Calculated properties

[PBE] hafnium(IV) silicate (#3), ε = -2.25% along [010], all other strain components zero: effective mass of electrons = 0.59 m_e